DFT results

Calculations on CaF2·4H2O (C2) with r²SCAN+D3 yield a net spin moment of 0.00 μB per atom.
With r2SCAN, we obtain for K3CuO4 (Immm) (remark: the magnetic order is undecided) a net spin moment of 0.25 μB per atom.
Calculations on BaCs₂F₆Pb (R3) with r2SCAN yield a net spin moment of 0.00 μB per atom.
With r2SCAN, we obtain for Cs₃KO (P6₃/mmc) a net spin moment of 0.00 μB per atom.